Simulation summary

Sc₆ReO₁₂ (R3̄, rhombohedral) | r²SCAN | density: 5.01 g/cm³ | energy above competing phases: 14 meV/atom | cohesive energy: 6.87 eV/atom